- zircon-type ZrSiO4, aluminum-for-silicon substitution next to a phosphorus-for-silicon substitution (Al_Si–P_Si), charge state 0: r2SCAN (remark: such values missed their lab check) initial-state O 1s binding-energy shift from the perfect crystal (one atom 4.1 Å from the defect's centre) -0.04 eV, initial-state O 1s binding-energy shift from the perfect crystal (one atom 4.2 Å from the defect's centre) 0.07 eV
- IrF adsorbed on Si-terminated IrSi(011) (axes b < a < c) precovered with 5.1 F per nm², 1.57 nm² cell: rev-vdW-DF2 (remark: this method missed its lab check on clean surfaces; the surface itself rearranges) formation energy (against Ir(s), HF(g) and H2(g)) 0.98 eV, change in adsorption energy from the clean surface (positive if weaker) 0.35 eV
- hydroxylated monoclinic HfO2(-111), with 2.3 terminal OH and 2.3 bridging OH per nm², band of the symmetric Si-Cl stretch of Cl bonded to Si (mixed with the Hf-O stretch of O bonded to three Hf and Si; skeletal bend at Si bonded to two Cl, two O and Si; the lower in wavenumber of 2 such; one mode per cell) at the reacting site after the step O-H* + Si2Cl6 → O-Si(SiCl3)Cl2* + HCl (SiCl3 = trichlorosilyl), 1.3 nm² cell: rev-vdW-DF2 (remark: such values missed their lab check in r2SCAN+rVV10; the product may have lower forms) harmonic wavenumber 400 cm-1
- β-Si3N4(0001) with 6.0 NH2 and 6.0 NH per nm², C atom (in a molecule with no bond to the surface; bonded to H, 2 C and Hf; one of 8 alike) of intact adsorbed Hf(MeCp)2Me(OMe), coverage 0.67 per nm²: r2SCAN ΔSCF on r2SCAN+rVV10 geometries (remark: its lab check passed, but had no case like this) core-level C 1s binding energy (from the vacuum level of the adsorbate-free surface, calibrated to one measured line) 288.84 eV
- hydroxyl-covered (0001) face of alpha-Al2O3 with 15.3 bridged OH groups/nm², band of the twist of CH2 bonded to C and Si (mixed with the rock of CH3 bonded to C; one mode per cell) at the reacting site after the step O-H* + Si(nPr)Cl3 → O-Si(nPr)Cl2* + HCl, cell area 1.4 nm²: rev-vdW-DF2 (remark: such values missed their lab check in r2SCAN+rVV10; the product may have lower forms) harmonic wavenumber 997 cm-1
- Ge(100)-2×1 with each dimer capped by one OH and one H and all OH aligned along one side of the row, etch step (*Ge)2(*GeH)Ge(OH) + HF(g) + H2O(g) → (*Ge)(*GeH)GeF(OH) + *GeH + H2O(g) (HF breaking the Ge-Ge back bond, with H2O as the proton's relay), reacting Ge with initial Ge–O 1.80 Å and Ge–Ge 2.44, 2.45, 2.52 Å, 2.44 Å bond cleaved, 1.28 nm² supercell: r2SCAN+rVV10 zero-point correction to the activation barrier (from the adsorbed state) -0.13 eV, zero-point correction to the transition-state energy (relative to the separated reactants) 0.06 eV, zero-point correction to the co-adsorption energy of both molecules before reaction 0.19 eV, zero-point correction to the reaction energy (from the separated reactants to the separated products) 0.02 eV
- a-In-Zn-O (cation ratio In:Zn = 1:1), O atom (neighbours Zn at 2.01 Å (which has 4 O), Zn at 2.04 Å (4 O), In at 2.13 Å (5 O), In at 2.15 Å (5 O); 3.94 Å from the defect) at an O vacancy holding one H (charge +1; as H on metal; the missing O was bonded to 3 In; nearest metals In at 1.9 Å, In at 2.3 Å, In at 2.6 Å, Zn at 3.3 Å and Zn at 3.3 Å): HSE06 ΔSCF on r2SCAN geometries (remark: not checked against measurements; a learned potential made the glass; includes a lasting rearrangement of the glass; without the cell's charged background, about 0.2 eV higher per unit of positive charge) core-level O 1s binding-energy shift (relative to its element's mean in the defect-free film) -0.21 eV
- bilayer of BiTeI (I-Bi-Te from the bottom) on BiTeI (Te-Bi-I from the bottom) midway between AbC AbC and AbC BcA stacking, stacking notation starts at the bottom, capitals mark anions: LDA (remark: not checked against measurements) energy relative to AbC AbC stacking 21.98 meV per unit cell, interlayer spacing between the facing atomic planes 3.264 Å
- AlN(10-10) slab, otherwise clean, reaction GaCl2* → GaCl* + Cl* (decomposition of an adsorbed fragment; the group's Cl moves to a surface Al atom that is three or more bonds from its site, and its Ga atom bonds to a surface N atom that is two bonds from its site) at two bonded surface atoms (Al-H and N-GaCl2), 1.23 nm² supercell: r2SCAN+rVV10 (remark: the surface rearranged as it relaxed) zero-point correction to the activation barrier (from the start of the path) -0.02 eV
- Si (space group Fd-3m), Te on Si's site at the perfect screw dislocation, Burgers vector 1/2⟨110⟩, line along ⟨110⟩, core structure: glide set, reconstructed with a double period, one defect per 15.4 Å of line: r2SCAN (remark: this method missed its lab check) binding energy to the dislocation (positive if they attract, Fermi level 0.21 eV above the valence band) 0.73 eV, binding energy to the dislocation (positive if they attract, Fermi level 0.57 eV above the valence band) 1.18 eV
- B at the Σ19 (116)[1-10] symmetric tilt grain boundary in bcc W, interstitial, 3.23 solute atoms per nm²: PBEsol + Landauer transport (remark: the same calculation in r2SCAN missed its lab check on pure metals' clean boundaries; the functionals differ widely on the added resistance; may not be converged) specific resistance added to the clean boundary's -0.020 fΩ m², specific resistance 1.16 fΩ m², mean electron reflection probability 52.7 %, Landauer conductance per area 0.4538 ×10¹⁵ S/m²
- Br loss from adsorbed ScBr3 to give ScBr2* and Br* on the Al/Sc termination of Al3Sc(111) after preadsorption of 8.6 CH3/nm², surface cell area 1.16 nm²: optB88-vdW//rev-vdW-DF2 (remark: the same calculation in rev-vdW-DF2 missed its lab check on clean surfaces' barriers; the barrier may be too high, as the path starts above the reactants' lowest state; the saddle has no imaginary mode on a rigid slab) energy of the transition state relative to the gas-phase reactant 0.17 eV
- wurtzite GaN (space group P6_3mc), aluminum-for-gallium substitution next to the nitrogen self-interstitial (Al_Ga–N_i), charge +1, Cs symmetry, local vibrational mode: the 2nd highest of 6, mainly a stretch of N-Al: PBEsol at r2SCAN's lattice (remark: may lie within the host's longitudinal optical band) harmonic wavenumber 747 cm-1
- unsupported (100) slab of rutile TiO2 (space group P42/mnm) containing 6 cation layers, 2×2 cell, on both faces each of 1 O replaced by 2 Cl, 54 Å² cell: PBEsol on r2SCAN+rVV10 geometries (remark: not checked against measurements) surface energy (mean of both faces, relative to the crystal and free HCl and H2O at 0 K) 0.6 J/m2, energy change from the bare film (per O replaced by 2 Cl, taking up HCl and giving off H2O, negative if favorable) -0.658 eV, magnitude of the difference between its faces' vacuum levels 0.02 eV
- splitting of surface-bound NH3 into surface-bound NH2 and one hydrogen adatom on ruthenium (0001) precovered with methylcyclopentadienyl at an areal density of 1.9 nm⁻², surface cell area 1.59 nm²: RPBE//rev-vdW-DF2 (remark: the clean surface's cell may differ in width) energy of the transition state less that on the clean surface, both relative to the gas 0.14 eV
- Al3Ir (space group P63/mmc), Al on Ir's site paired with one Ir vacancy: r2SCAN (remark: not checked against measurements; its lowest form is Al vacancy plus 2 × Al on Ir's site; a lower path may exist; may depend on the cell's size; may not be converged with the cell's size; the crystal distorts easily, so it may depend on the cell; an unusually large prefactor, for which the harmonic approximation is untested) Vineyard attempt frequency (in the basal plane) 530000 THz
- amorphous InGaZnO4, reaction Zn-O + NH3 → Zn-NH2 + H-O of one molecule with one Zn-O bond, at one 1.97 Å bond picked for a low transition state, with the attacked Zn bonded to 5 O, and the leaving O to 2 Zn, 1 Ga and 1 In at angles of 91°, 104° and 148° to the bond: transition-state theory on r2SCAN+rVV10 (remark: not checked against measurements; a learned potential made the glass; other bonds change too; the search is unsure in glasses with a metal; includes the molecule's move from another atom, where it may react more easily; the attacked bond doesn't fully break; a higher saddle may lie on the way; no tunnelling or back reaction) log10 of the rate constant in s⁻¹ (once the molecule is beside the bond, 400 °C) 8.8, log10 of the rate constant in s⁻¹ (once the molecule is beside the bond, 900 °C) 10.8
- gaseous InHI, name: hydridoiodoindium: binary-encounter-Bethe (BEB) theory on G0W0 levels//ωB97X-D3(BJ) (remark: not checked against measurements) electron-impact ionization rate coefficient (Maxwellian electrons, kT = 2 eV) 8.1e-16 m³/s, electron-impact ionization rate coefficient (Maxwellian electrons, kT = 3 eV) 5.1e-15 m³/s, electron-impact ionization rate coefficient (Maxwellian electrons, kT = 5 eV) 2.5e-14 m³/s, electron-impact ionization rate coefficient (Maxwellian electrons, kT = 10 eV) 1e-13 m³/s
- an O vacancy near the interface of Al2O3 on In-terminated InP(001), 1.1 Å into the amorphous Al2O3 from interface 1, the upper cation-terminated (001) face of InP against Al2O3, total charge +1, reaction: H in the O vacancy → the vacancy + H on a nearby anion: r2SCAN + harmonic transition-state theory (remark: one path at one site in one model; the end is hardly a minimum; the products have a lower arrangement; the end differs between HSE06 and r2SCAN; only H's modes are counted, with one too many at the saddle; no tunnelling; not checked against measurements) kinetic isotope effect on the reverse rate, hydrogen over deuterium (at 125 °C) 1.0, kinetic isotope effect on the reverse rate, hydrogen over deuterium (at 400 °C) 1.0
- a-In-Ga-O (cation ratio In:Ga = 1:5), In atom (bonded to 5 O at 2.07 to 2.29 Å), quenched sample no. 6, free of defects: HSE06 on r2SCAN geometries (remark: such values missed their lab check, which had only other elements; a learned potential made the glass) quadrupole coupling C_Q of ¹¹⁵In -301 MHz
- otherwise clean (10-10)-oriented InN surface, reaction GaCl2* + H* → GaCl* + HCl(g) (elimination from an adsorbed fragment; the group's Cl leaves with the other site's H) at two bonded surface atoms (In-H and N-GaCl2), 1.61 nm² surface cell: r2SCAN+rVV10 (remark: the saddle covers only part of the step; the surface rearranged as it relaxed) Cl-H distance at the transition state (a bond that the reaction forms) 4.03 Å, Ga-Cl distance at the transition state (a bond that the reaction breaks) 2.30 Å, In-H distance at the transition state (a bond that the reaction breaks) 1.89 Å, lower bound on the transition state's imaginary frequency 106 cm-1
- (101)-oriented alpha-cristobalite SiO2 with 4.9 Q3 Si-OH surface sites per nm², band of the bend of CH bonded to two C and Ru (mixed with the C-C stretch of CH bonded to two C and Ru; the 4th highest in wavenumber of 8 such; 2 modes per cell) at the reacting site after the step Ru(chd)(CO)3 → Ru(chd)(CO)2* + CO (chd = 1,3-cyclohexadiene), cell area 1.6 nm²: rev-vdW-DF2 (remark: not checked against measurements; the product may have lower forms) infrared intensity (per cell, field normal to the surface) 0.5 km/mol
- germanium dangling bond back-bonded to three oxygen atoms near the interface of GeO2 with Ge(001), 3.7 Å into the amorphous GeO2 from interface 2, total charge 0, reaction: Ge• + HF → Ge-F + H: HISS (remark: one path at one site in one model; not checked against measurements) reaction energy (final less initial state) 1.07 eV
- the transition state of the gas-phase protolysis TiCpCl3 + HI → TiCpCl2I + HCl, singlet path: ωB97X-D3(BJ) H-Cl distance (forming bond) 1.68 Å, H-Cl Mayer bond order (forming bond) 0.31
- reaction NiCp2* → Ni(Cp)* + (Cp)* on Ni/Si-terminated NiSi(111) precovered with 5.2 CH3 per nm², surface cell area 1.54 nm²: harmonic transition-state theory on RPBE//rev-vdW-DF2 (remark: a lower path, on which other bonds change too, may exist; DFT didn't follow the whole path; the saddle is mainly another motion than the bond's breaking; may be too fast, as any rise to the separated fragments isn't counted) log10 of the reaction probability per collision from the gas (300 °C, if the layer doesn't block it) -40.4
- polar Pca2₁ phase of Hf0.75Zr0.25O2 with 6.25 cat.% Gd and compensating vacancies on 1.56% of O sites, zero stress, single Hf23Zr7Gd2O63 SQS, homogeneous polarization switching via Pbcm, O ions crossing the cation planes: r2SCAN+rVV10 mean travel of the anions relative to the cations 0.700 Å, effective charge of an anion over its travel -2.03 e
- entrance-channel complex of the gas-phase ZnCl2 + SiH2I2 → ZnClI + SiH2ClI exchange reaction, spin multiplicity 1: ωB97X-D3(BJ) Si-Cl distance (bond that the reaction forms) 3.67 Å, Si-Cl Mayer bond order (bond that the reaction forms) 0.00
- Cl on O's site in amorphous In-Ga oxide (In:Ga = 3:1), Fermi level at the conduction band minimum, against ½Cl2 and ½O2: r2SCAN (remark: a learned potential made the glass; not checked against measurements; some sites trap no further electrons) standard deviation over sites of the formation energy (charge +1) 0.29 eV
- a-In–Ga–Zn–O with cation ratio In:Ga:Zn = 3:1:1, O atom (bonded to 1 In, 1 Ga and 2 Zn; 3.91 Å from the defect) at an O vacancy holding one H (charge -1; as H on metal; the missing O was bonded to 2 In and 1 Ga; nearest metals In at 2.0 Å, Ga at 2.2 Å, In at 2.3 Å, In at 3.4 Å and Ga at 3.6 Å): r2SCAN (remark: such values missed their lab check; a learned potential made the glass; metals trap two of the electrons, and in HSE06 such forms are almost never as stable as charge +1) quadrupole coupling C_Q of ¹⁷O -2.10 MHz, field-gradient asymmetry η 0.57
- amorphous Ga-Zn oxide (Ga:Zn = 1:1), O atom (bonded to 2 Ga and 2 Zn; 2.51 Å from the defect) at interstitial H (charge -1; as H on metal; nearest metals Zn at 1.7 Å, Ga at 1.8 Å, Zn at 2.6 Å, Ga at 2.7 Å and Zn at 2.7 Å): HSE06 on r2SCAN geometries (remark: such values missed their lab check; a learned potential made the glass; usually not the lowest form at this charge) quadrupole coupling C_Q of ¹⁷O 3.26 MHz
- clean Pt(111), O atom (bonded to H and C) of intact adsorbed HCOOH, surface coverage 0.94 nm⁻²: r2SCAN on r2SCAN+rVV10 geometries Bader charge of O (ground state) -1.21 e, Bader charge of O (with the core hole, counting its charge) -0.77 e, adsorbate's gain of Bader electrons with the core hole (which overstates the charge transfer) 0.53
- TaN (space group Fm-3m), substrate-free layer, 2.2 nm thick, parallel to the (100) plane, at 300 K, for charge transport in the [011] direction in a slab of 10 atomic planes: RPBE on rescaled r2SCAN geometries (remark: not checked against measurements) ballistic conductance per width (Fermi level shifted by -0.2 eV) 32.2 G₀/nm, ballistic conductance per width (Fermi level shifted by -0.1 eV) 32.4 G₀/nm, ballistic conductance per width (Fermi level shifted by +0.1 eV) 31.2 G₀/nm, ballistic conductance per width (Fermi level shifted by +0.2 eV) 30.7 G₀/nm